Simulation summary

Q: What does r²SCAN give for ThCr2Si2-type SrCo$_{2}$Si$_{2}$?
A: The centroid of the Sr-projected phonon DOS is 133 cm^-1, the centroid of the Co-projected phonon DOS is 229 cm^-1 and the centroid of the Si-projected phonon DOS is 321 cm^-1.

Task: estimate the r²SCAN result for Y$_{2}$TeO$_{6}$ (space group No. 19).
Answer: centroid of the Y-projected phonon DOS 187 cm^-1, centroid of the Te-projected phonon DOS 265 cm^-1 and centroid of the O-projected phonon DOS 449 cm^-1

Task: estimate the r2SCAN+U+rVV10 result for CdI2-type titanium dichloride (space group No. 164).
Answer: centroid of the Ti-projected phonon DOS 195 cm^-1 and centroid of the Cl-projected phonon DOS 190 cm^-1

Q: What does r²SCAN give for PrZr$_{2}$F$_{11}$ (space group No. 72)?
A: The centroid of the Pr-projected phonon DOS is 154 cm^-1, the centroid of the Zr-projected phonon DOS is 261 cm^-1 and the centroid of the F-projected phonon DOS is 284 cm^-1.

Task: estimate the r²SCAN result for Ag$_{7}$ZnF$_{12}$ (space group No. 148).
Answer: centroid of the Ag-projected phonon DOS 108 cm^-1, centroid of the Zn-projected phonon DOS 180 cm^-1 and centroid of the F-projected phonon DOS 217 cm^-1

Task: estimate the r²SCAN result for Mn(H$_{2}$PO$_{2}$)$_{2}$ (space group No. 148).
Answer: centroid of the Mn-projected phonon DOS 183 cm^-1, centroid of the H-projected phonon DOS 1382 cm^-1, centroid of the P-projected phonon DOS 484 cm^-1 and centroid of the O-projected phonon DOS 446 cm^-1

Q: What does r2SCAN+rVV10 give for In2TeSe (space group P-6m2)?
A: The centroid of the In-projected phonon DOS is 115 cm^-1, the centroid of the Te-projected phonon DOS is 107 cm^-1 and the centroid of the Se-projected phonon DOS is 134 cm^-1.

Task: estimate the r2SCAN+U result for La$_{2}$ZnCoO$_{6}$ (space group No. 148).
Answer: centroid of the La-projected phonon DOS 126 cm^-1, centroid of the Zn-projected phonon DOS 202 cm^-1, centroid of the Co-projected phonon DOS 347 cm^-1 and centroid of the O-projected phonon DOS 383 cm^-1

Task: estimate the r2SCAN+U result for CaNi$_{2}$TeO$_{6}$ (space group No. 146).
Answer: centroid of the Ca-projected phonon DOS 242 cm^-1, centroid of the Ni-projected phonon DOS 215 cm^-1, centroid of the Te-projected phonon DOS 257 cm^-1 and centroid of the O-projected phonon DOS 457 cm^-1

Task: estimate the r²SCAN result for Ag$_{6}$PdF$_{12}$ (space group No. 148).
Answer: average phonon frequency ⟨ω⟩ 192 cm^-1, Debye temperature from the mean phonon frequency 369 K, max. phononic bandgap width 79 cm^-1, phonon zero-point energy E$_{ZP}$ 35.7 meV atom⁻¹ and specific heat at constant volume at 298 K 0.439 J/(g K)

Q: What does r²SCAN give for NaCdPO$_{4}$ (sodium cadmium phosphate) (space group No. 62)?
A: The centroid of the Na-projected phonon DOS is 203 cm^-1, the centroid of the Cd-projected phonon DOS is 129 cm^-1, the centroid of the P-projected phonon DOS is 631 cm^-1 and the centroid of the O-projected phonon DOS is 491 cm^-1.

Task: estimate the r²SCAN result for cubic double perovskite Ba$_{2}$YIrO$_{6}$.
Answer: average phonon frequency ⟨ω⟩ 284 cm^-1, Debye temperature from the mean phonon frequency 544 K, max. phononic bandgap width 115 cm^-1, phonon zero-point energy E$_{ZP}$ 52.8 meV atom⁻¹ and specific heat at constant volume at 298 K 0.318 J/(g K)

Q: What does r2SCAN+U give for Ag7NiF12 (space group R-3)?
A: The average phonon frequency ⟨ω⟩ is 183 cm^-1, the Debye temperature from the mean phonon frequency is 352 K, the max. phononic bandgap width is 31 cm^-1, the phonon zero-point energy E$_{ZP}$ is 34.1 meV atom⁻¹ and the specific heat at constant volume at 298 K is 0.440 J/(g K).

Q: What does r²SCAN give for Y$_{2}$CdGe$_{2}$ (space group No. 127)?
A: The centroid of the Y-projected phonon DOS is 141 cm^-1, the centroid of the Cd-projected phonon DOS is 84 cm^-1 and the centroid of the Ge-projected phonon DOS is 157 cm^-1.

Q: What does r2SCAN+U give for BaLa$_{4}$Cu$_{4}$FeO$_{13}$ (space group No. 83)?
A: The average phonon frequency ⟨ω⟩ is 277 cm^-1, the Debye temperature from the mean phonon frequency is 531 K, the max. phononic bandgap width is 60 cm^-1, the phonon zero-point energy E$_{ZP}$ is 51.5 meV atom⁻¹ and the specific heat at constant volume at 298 K is 0.399 J/(g K).

Task: estimate the r²SCAN result for Li2ZnSnS4 (space group Pc).
Answer: centroid of the Li-projected phonon DOS 329 cm^-1, centroid of the Zn-projected phonon DOS 144 cm^-1, centroid of the Sn-projected phonon DOS 147 cm^-1 and centroid of the S-projected phonon DOS 240 cm^-1

Task: estimate the r²SCAN result for orthorhombic zirconium molybdate.
Answer: centroid of the Zr-projected phonon DOS 216 cm^-1, centroid of the Mo-projected phonon DOS 297 cm^-1 and centroid of the O-projected phonon DOS 422 cm^-1

Q: What does r²SCAN give for Sr$_{2}$ErRuO$_{6}$ (space group No. 14)?
A: The centroid of the Sr-projected phonon DOS is 126 cm^-1, the centroid of the Er-projected phonon DOS is 150 cm^-1, the centroid of the Ru-projected phonon DOS is 272 cm^-1 and the centroid of the O-projected phonon DOS is 396 cm^-1.

Task: estimate the r2SCAN+rVV10 result for Pd2GeO6 (space group C2/m).
Answer: centroid of the Pd-projected phonon DOS 276 cm^-1, centroid of the Ge-projected phonon DOS 259 cm^-1 and centroid of the O-projected phonon DOS 509 cm^-1

Task: estimate the r2SCAN+U+rVV10 result for C$_{4}$H$_{6}$Mn$_{2}$O$_{6}$ (space group No. 14).
Answer: centroid of the Mn-projected phonon DOS 184 cm^-1, centroid of the H-projected phonon DOS 1636 cm^-1, centroid of the C-projected phonon DOS 895 cm^-1 and centroid of the O-projected phonon DOS 461 cm^-1

Task: estimate the r²SCAN result for Ta3AlC2 (space group P63/mmc).
Answer: centroid of the Ta-projected phonon DOS 160 cm^-1, centroid of the Al-projected phonon DOS 260 cm^-1 and centroid of the C-projected phonon DOS 646 cm^-1

Task: estimate the r2SCAN+U result for FeV(PO4)2F2 (space group P-1).
Answer: centroid of the Fe-projected phonon DOS 243 cm^-1, centroid of the V-projected phonon DOS 360 cm^-1, centroid of the P-projected phonon DOS 616 cm^-1, centroid of the O-projected phonon DOS 511 cm^-1 and centroid of the F-projected phonon DOS 316 cm^-1

Q: What does r²SCAN give for Al$_{2}$SbO$_{6}$ (space group No. 136)?
A: The average phonon frequency ⟨ω⟩ is 424 cm^-1, the Debye temperature from the mean phonon frequency is 813 K, the max. phononic bandgap width is 36 cm^-1, the phonon zero-point energy E$_{ZP}$ is 78.8 meV atom⁻¹ and the specific heat at constant volume at 298 K is 0.582 J/(g K).

Q: What does r²SCAN give for ThGeO4 (space group I41/amd)?
A: The centroid of the Th-projected phonon DOS is 131 cm^-1, the centroid of the Ge-projected phonon DOS is 305 cm^-1 and the centroid of the O-projected phonon DOS is 427 cm^-1.